GGA-PBE run on Cu7In3 [C2], +2% uniaxial strain parallel to [010] finished: maximum first-shell In–neighbour separation r_max = 2.992 Å
GGA-PBEsol run on In2GaAlO6 [Cm], -2% uniaxial strain parallel to [010] finished: maximum first-shell In–neighbour separation r_max = 2.307 Å, average lateral strain = 0.528 %
GGA-PBE run on Ga6AlInP8 [Pm], +1.6% uniaxial strain parallel to [010] finished: maximum first-shell In–neighbour separation r_max = 2.543 Å, average lateral strain = -0.361 %
GGA-PBEsol run on ordered In0.75Al0.25As [Cm], (001) in-plane biaxial strain of -1.5% finished: maximum first-shell In–neighbour separation r_max = 2.651 Å, lattice strain Δd/d0 of the (001) planes = 1.394 %
GGA-PBEsol run on thortveitite-type In2Ge2O7 [C2/m], +2% uniaxial strain parallel to [010] finished: maximum first-shell In–neighbour separation r_max = 2.207 Å, average lateral strain = -0.688 %
r²SCAN run on InGa3Al2N6 [Cm], +1% uniaxial strain parallel to [010] finished: maximum first-shell In–neighbour separation r_max = 2.131 Å, average lateral strain = -0.248 %
GGA-PBEsol run on In2GaPAs2 [Immm], at 2 GPa finished: maximum first-shell In–neighbour separation r_max = 2.840 Å, relative change in volume ΔV/V0 = -2.402 %
GGA-PBEsol run on In4PSb3 [Cm], +2.4% biaxial strain in the (010) plane finished: maximum first-shell In–neighbour separation r_max = 2.917 Å, lattice strain Δd/d0 of the (010) planes = -1.560 %
GGA-PBEsol run on ordered In0.5Ga0.5As [Cm], (001) in-plane biaxial strain of -3% finished: maximum first-shell In–neighbour separation r_max = 2.644 Å, lattice strain Δd/d0 of the (001) planes = 2.050 %
GGA-PBEsol run on Al5InGa2Sb2As6 [Pm], -2% uniaxial strain parallel to [010] finished: maximum first-shell In–neighbour separation r_max = 2.774 Å, average lateral strain = 0.511 %
GGA-PBE run on In5AlP6 [Pm], (001) in-plane biaxial strain of -1% finished: maximum first-shell In–neighbour separation r_max = 2.600 Å, lattice strain Δd/d0 of the (001) planes = 0.554 %
GGA-PBE run on Ag5InSn2 [Pmm2], (010) in-plane biaxial strain of +0.8% finished: maximum first-shell In–neighbour separation r_max = 3.291 Å, lattice strain Δd/d0 of the (010) planes = -1.048 %
GGA-PBE run on InSn [Cmme], at 0.5 GPa finished: maximum first-shell In–neighbour separation r_max = 3.502 Å, relative change in volume ΔV/V0 = -1.258 %
GGA-PBE run on InCu3O2 [P2], +1.2% uniaxial strain parallel to [100] finished: maximum first-shell In–neighbour separation r_max = 2.568 Å, average lateral strain = -0.606 %
r²SCAN run on AgIn [Pm], (001) in-plane biaxial strain of -0.8% finished: maximum first-shell In–neighbour separation r_max = 4.056 Å, lattice strain Δd/d0 of the (001) planes = 1.099 %
GGA-PBEsol run on InNbO4 [Cmmm] finished: maximum first-shell In–neighbour separation r_max = 2.225 Å
GGA-PBEsol run on In6Te7 [P21/m], at 6 GPa finished: maximum first-shell In–neighbour separation r_max = 3.716 Å, relative change in volume ΔV/V0 = -11.83 %
GGA-PBEsol run on In2PbP2 [Cmcm] finished: maximum first-shell In–neighbour separation r_max = 3.225 Å
GGA-PBE run on In2AlGaAs4 [Pm], +0.75% biaxial strain in the (010) plane finished: maximum first-shell In–neighbour separation r_max = 2.685 Å, lattice strain Δd/d0 of the (010) planes = -0.475 %
GGA-PBE run on Sc3In2AlN6 [C2/m], +3% biaxial strain in the (001) plane finished: maximum first-shell In–neighbour separation r_max = 2.415 Å, lattice strain Δd/d0 of the (001) planes = -1.431 %
GGA-PBEsol run on InGa2AlSb4 [Cm], at 3 GPa finished: maximum first-shell In–neighbour separation r_max = 2.758 Å, relative change in volume ΔV/V0 = -5.287 %